First-principles data

Within r²SCAN, Lu2Mo2C3 [C2/m] is found to have a middle principal plasma frequency normalised by the highest of 0.80, a solar absorptance α_s (flat surface) of 50 %, a visible light transmission (VLT) at 10 nm film thickness of 29 %, a plasmonic figure of merit −ε′/ε″ at 633 nm of 0.00, an optical reflectivity at a wavelength of 633 nm of 46 % and a reflectance difference between polarizations at 633 nm of 10 points.
Within r²SCAN, hexagonal HfPr3Sb5 [P63/mcm] is found to have a middle principal plasma frequency normalised by the highest of 0.39, a solar absorptance α_s (flat surface) of 49 %, a visible light transmission (VLT) at 200 nm film thickness of 0.00 %, a plasmonic figure of merit −ε′/ε″ at 555 nm of 0.00, an optical reflectivity at a wavelength of 555 nm of 52 % and a reflectance difference between polarizations at 555 nm of 4 points.